DFT-r2SCAN gives tetragonal Nb<sub>2</sub>AlO<sub>6</sub> (P4<sub>2</sub>/mnm) a theoretical minimum direct band gap of 0.80 eV and a theoretical band gap in the presence of spin-orbit coupling of 0.78 eV.
DFT-HSE06 predicts that Mg6CoFe17O31N (P1) has a theoretical minimum direct band gap of 2.07 eV.
DFT-HSE06 gives Cd2Zn5Fe2S10 (Pma2) a theoretical minimum direct band gap of 1.44 eV.
DFT-HSE06 predicts that triclinic Zr<sub>5</sub>Y<sub>2</sub>O<sub>13</sub> (P1) has a theoretical minimum direct band gap of 5.62 eV and a theoretical band gap in the presence of spin-orbit coupling of 5.54 eV.